Within HSE, the Sb–C complex (Sb_Si–C_i) in diamond cubic Si (charge +2, spin 1/2, about Cs symmetry, nucleus: Si with 4 Si at 2.34 to 2.36 Å, 3.25 Å from the atom with the most spin, mean of 2 alike) (remark: the isotropic part lacks core polarization) is found to have an isotropic part of the ²⁹Si hyperfine tensor of -25.6 MHz and a ²⁹Si dipolar hyperfine coupling T (A∥ = a_iso + 2T) of -5.54 MHz.